DFT results

According to MACE-MPA-0+D3(BJ) (machine-learned potential), the (11-20) surface of CdMnSe2 (R3m) (8.6 Å film) has a surface energy of 0.55 J/m2.

According to SevenNet-0 (machine-learned potential), the Nb2O8TaW(010) surface (Cmm2, #35) (10.5 Å film) has a surface energy of 0.91 J/m2.

According to DFT-r2SCAN, the CsCl-type CoFe(110) surface (8.0 Å film) has a surface energy of 2.68 J/m2.

At the DFT-PBE level, the trisilver tetroxide(010) surface (P2_1/c, #14) (13.8 Å film) (remark: doubtful: it includes the strain energy of another functional's geometry) shows a surface energy of 0.87 J/m2.

At the rev-vdW-DF2 level, the (110) surface of ZrSi2 (Fddd) (11.0 Å film) (remark: doubtful: it includes the strain energy of another functional's geometry) shows a surface energy of 2.23 J/m2.

At the PET-OMAD-S (machine-learned potential) level, the SSe2Zn3(11-20) surface (P3m1, #156) (4.0 Å film) shows a surface energy of 0.34 J/m2.

According to DFT-PBEsol, the NaPSn(11-20) surface (P6_3mc, #186) (9.8 Å film) (remark: doubtful: it includes the strain energy of another functional's geometry) has a surface energy of 0.69 J/m2.

According to DFT (LDA), the manganese aluminum(110) surface (P4/mmm, #123) (3.9 Å film) (remark: doubtful: it includes the strain energy of another functional's geometry) has a surface energy of 2.30 J/m2.